DFT results

| Crystal | Space group | Method | Mean density of states in a window of roughly ±0.2 eV centred on E_F [states/eV per atom] |
|---|---|---|---|
| W6PtAl | Pm-3 | LDA+SOC | 0.525 |